DFT results

| Formula | Case | Theory | Remark | Average M–X–M angle between connected octahedra [degrees] | Largest departure of a unit-cell angle from 90° [degrees] |
|---|---|---|---|---|---|
| perovskite CaTiO3 with 2 Gd for Ca and 1 Ca vacancy in 8 formula units | lowest arrangement found, stress-free, space group Pm, pseudocubic axes a ≤ b ≤ c | LDA | not checked against measurements; the perovskite cell's tilts and polarity may come from its cation order | 152.5 | 1.3 |